a-InZnO (In:Zn = 5:1), In atom (bonded to 6 O; 3.92 Å from the defect) at an O vacancy holding two H (charge 0; as two H on metals; the missing O was bonded to 3 In; nearest metals In at 1.8 Å, In at 2.2 Å, In at 2.3 Å, In at 3.1 Å and In at 3.3 Å)
functional: HSE06 on r2SCAN geometries
remark: such values missed their lab check, which had only other elements; a learned potential made the glass; includes a lasting rearrangement of the glass
¹¹⁵In nuclear quadrupole coupling constant (C_Q): 86 MHz

a-InGaO (In:Ga = 2:1), In atom (bonded to 6 O at 2.13 to 2.30 Å), undefected host, quenched structure no. 5
functional: DFT-r2SCAN
remark: such values missed their lab check, which had only other elements; a learned potential made the glass
¹¹⁵In nuclear quadrupole coupling constant (C_Q): 183 MHz
quadrupolar asymmetry: 0.23

amorphous In-Ga-Zn oxide (In:Ga:Zn = 3:2:1), In atom (bonded to 5 O at 2.11 to 2.17 Å), defect-free, quenched sample 8
functional: DFT-r2SCAN
remark: such values missed their lab check, which had only other elements; a learned potential made the glass
¹¹⁵In nuclear quadrupole coupling constant (C_Q): 211 MHz
quadrupolar asymmetry: 0.31

a-InGaO (In:Ga = 1:2), In atom (bonded to 5 O at 2.04 to 2.26 Å), undefected host, quenched structure no. 3
functional: HSE06 on r2SCAN geometries
remark: such values missed their lab check, which had only other elements; a learned potential made the glass
¹¹⁵In nuclear quadrupole coupling constant (C_Q): -178 MHz

a-InZnO (In:Zn = 2:1), In atom (bonded to 5 O; 3.41 Å from the defect) at an O vacancy holding one H (charge +1; as H on metal; the missing O was bonded to 1 In and 2 Zn; nearest metals Zn at 1.9 Å, In at 1.9 Å, Zn at 2.4 Å, In at 3.4 Å and In at 3.5 Å)
functional: HSE06 on r2SCAN geometries
remark: such values missed their lab check, which had only other elements; a learned potential made the glass
¹¹⁵In nuclear quadrupole coupling constant (C_Q): 173 MHz

amorphous In-Ga-Zn oxide (In:Ga:Zn = 4:1:1), In atom (bonded to 5 O and 1 H; to 6 O without the defect; 2.01 Å from the defect) at an O vacancy holding one H (charge +1; as H on metal; the missing O was bonded to 4 In; nearest metals In at 2.1 Å, In at 2.3 Å, In at 2.5 Å, In at 2.6 Å and Ga at 3.3 Å)
functional: HSE06 on r2SCAN geometries
remark: such values missed their lab check, which had only other elements; a learned potential made the glass; the sign means little, as η is near 1
¹¹⁵In nuclear quadrupole coupling constant (C_Q): -188 MHz